DFT results

## clean TiN(100), reaction TiI4 → TiI3* + I* at a full inhibitor layer of aniline (bound by aniline → C6H6N* + ½ H2; 4.5 per nm²), less one molecule per cell,, 1.78 nm² cell
optB88-vdW//r²SCAN+rVV10 results
remark: not checked against measurements; the top may be a constrained point on the way into the layer
transition-state energy relative to the separated reactants: -0.18 eV
ETS(inhibited) − ETS(uninhibited), each at its best site: 3.11 eV

## clean Ru(0001) surface, reaction Ru(tmm)(CO)3 → C7H5O3Ru* + H* (by C-H scission; Ru(tmm)(CO)3 = tricarbonyl(trimethylenemethane)ruthenium) at a full inhibitor layer of butylphosphonic acid (bound by BuPO3H2 → PC4H10O3* + ½ H2; 5.7 per nm²), less one molecule per cell,, 1.57 nm² cell, gas at 10 Pa
transition-state theory on r²SCAN+rVV10 results
remark: not checked against measurements; assumes that the H is carried off; the reference layer relaxed to a lower form; the top may be a constrained point on the way into the layer; with estimated vibrations
log10 of the net rate per site in s⁻¹ at 150 °C, ignoring competing reactions: -18.5
log10 of the net rate per site in s⁻¹ at 250 °C, ignoring competing reactions: -15.2
log10 of the net rate per site in s⁻¹ at 350 °C, ignoring competing reactions: -12.9

## amorphous Al2O3 with 7.2 OH per nm² after the reaction O-H* + Ru(EtCp)(NC4H4) → O-Ru(EtCp)* + pyrrole, reaction Ru(EtCp)* + H2 → RuH* + EtCpH, 1.11 nm² cell
r²SCAN+rVV10 results
remark: not checked against measurements; one patch of a glass that a learned potential made; the precursor's own reaction is doubtful; the reference surface relaxed to a lower form; the slab has a lower form
overall energy change of reaction from isolated reactants to isolated products: 3.81 eV
ΔE, separated reactants → separated products, annealed surface: 3.06 eV

## amorphous SiO2 with a methylated surface, used as a model of SiOCH, having 2.8 Si-CH3 and 1.4 OH per square nanometer, reaction O-H* + Cu(dmap)2 → O-Cu(dmap)* + Hdmap (Cu(dmap)2 = bis(1-dimethylamino-2-propoxo)copper), 1.45 nm² cell
HSE06-D3(BJ)//r²SCAN+rVV10 results
remark: r2SCAN+rVV10 missed its lab check on barriers; one patch of a glass that a learned potential made; the slab may have a lower form
Ea from the adsorbed state: 0.44 eV
transition-state energy relative to the separated reactants: -1.09 eV

## OH-terminated amorphous HfO2 (6.7 OH nm⁻²), reaction O-H* + ZrCl4 → O-ZrCl3* + HCl at a full inhibitor layer of butanethiol (bound by BuSH + OH* → C4H9S* + H2O; 3.3 per nm²), less one molecule per cell,, 1.19 nm² cell, gas at 10 Pa
transition-state theory on optB88-vdW//r²SCAN+rVV10 results
remark: not checked against measurements; an unconfirmed saddle; one patch of a glass that a learned potential made; with estimated vibrations
Arrhenius activation energy Ea with the adsorbed state as initial state, T = 250 °C: 0.91 eV
log k (base 10, k in s⁻¹) for the surface reaction from the adsorbed state at 250 °C: 4.4
log10(k_−1/s⁻¹) for the reverse step at 250 °C: 12.5
log10 of the reactive sticking coefficient at 250 °C: 0.0

## clean Cu(111) surface, (1-ethyl-1,4-cyclohexadiene)(ethylbenzene)ruthenium adsorbed on a full inhibitor layer of pyridine (bound by pyridine → C5H4N* + ½ H2; 4.7 per nm²), less one molecule per cell,, 1.48 nm² cell
r²SCAN+rVV10 results
closest H···H contact between the adsorbed molecule and the inhibitor layer: 2.02 angstrom
vertical position of the precursor's Ru atom relative to the topmost non-hydrogen atom of the unperturbed layer, positive above: 2.7 angstrom
net charge of the adsorbed molecule by Bader charge analysis: 0.00 e

## clean W(110) surface, reaction ZrCp(NMe2)3 → Zr(C5H5)(NMe2)2* + NMe2* (ZrCp(NMe2)3 = (cyclopentadienyl)tris(dimethylamido)zirconium) at a full inhibitor layer of butanethiol (bound by BuSH → C4H9S* + ½ H2; 6.1 per nm²), 1.48 nm² cell
r²SCAN+rVV10 results
remark: not checked against measurements; a surface atom is drawn up, over an unknown barrier; from a constrained structure, not a true saddle
transition-state energy relative to the separated reactants: 9.32 eV
Ea from the adsorbed state: 9.82 eV
ETS(inhibited) − ETS(uninhibited), each at its best site: 12.60 eV

## bare cubic TaN(100), distorted, reaction Hf(NMe2)4 → C8H23HfN4* + H* (by C-H scission, on the surface's metal atoms; Hf(NMe2)4 = tetrakis(dimethylamido)hafnium) at a full inhibitor layer of 3-hexyne (bound by hexyne → C6H9* + ½ H2; 3.2 per nm²), less one molecule per cell,, 1.54 nm² cell
optB88-vdW//r²SCAN+rVV10 results
remark: not checked against measurements; its electronic state is in doubt; the ideal slab's distortion is peculiar to this cell
reaction energy from the separated reactants to the adsorbed products: -0.98 eV

## amorphous Si3N4 film surface with NH2 and NH site densities of 4.3 and 4.3 nm⁻², respectively, reaction Ru(tmm)(CO)3 → Ru(tmm)(CO)2* + CO (Ru(tmm)(CO)3 = tricarbonyl(trimethylenemethane)ruthenium) at a full inhibitor layer of 1,2-ethanedithiol (bound by ethanedithiol + NH2* → C2H5S2* + NH3; 3.4 per nm²), 1.16 nm² cell
HSE06-D3(BJ)//r²SCAN+rVV10 results
remark: not checked against measurements; its edge-sharing tetrahedra may be unusually reactive; one patch of a glass that a learned potential made; the reference layer relaxed to a lower form; the slab has a lower form
transition-state energy relative to the separated reactants: 1.92 eV
ETS(inhibited) − ETS(uninhibited), each at its best site: 1.08 eV
reaction energy from the separated reactants to the adsorbed products: 1.84 eV
overall energy change of reaction from isolated reactants to isolated products: 1.71 eV

## clean (001) surface of C54-TiSi2, reaction [C2H5O]* + MoCl5 → Cl* + [C2H5O]MoCl4* at a full inhibitor layer of ethanol (bound by EtOH → C2H5O* + H*; 5.1 per nm²), less one molecule per cell,, 1.57 nm² cell
rev-vdW-DF2//r²SCAN+rVV10 results
remark: not checked against measurements; the slab has a lower form
reaction energy from the separated reactants to the adsorbed products: -1.51 eV
overall energy change of reaction from isolated reactants to isolated products: 0.06 eV

## hydroxylated monoclinic ZrO2(-111), with 4.5 bridging OH per nm², reaction O-H* + Zr(NMe2)4 → O-Zr(NMe2)3* + HNMe2 (Zr(NMe2)4 = tetrakis(dimethylamido)zirconium) at a full inhibitor layer of aniline (bound by aniline + OH* → C6H6N* + H2O; 2.3 per nm²), less one molecule per cell,, 1.33 nm² cell, gas at 10 Pa
transition-state theory on r²SCAN+rVV10 results
remark: not checked against measurements; other bonds change too; with estimated vibrations
log10 of the net rate per site in s⁻¹ at 150 °C, ignoring competing reactions: 4.2
log10 of the net rate per site in s⁻¹ at 250 °C, ignoring competing reactions: 4.1
log10 of the net rate per site in s⁻¹ at 350 °C, ignoring competing reactions: 4.1

## Si(100)-2×1:H, with a single H on every dimer atom, reaction C4H10O3P* + H2O → BuPO3H2 + OH* at a full inhibitor layer of butylphosphonic acid (bound by BuPO3H2 + H* → PC4H10O3* + H2; 5.1 per nm²), 1.18 nm² cell
r²SCAN+rVV10 results
H–O separation at the saddle point for the bond that forms: 1.06 angstrom
O–Si separation at the saddle point for the bond that forms: 1.71 angstrom
dTS(O–H) of the bond cleaved in the reaction: 1.40 angstrom
dTS(O–Si) of the bond cleaved in the reaction: 2.56 angstrom
lower limit on the imaginary-mode wavenumber at the TS: 66 cm^-1
ZPE correction to the transition-state energy, relative to the separated reactants: 0.04 eV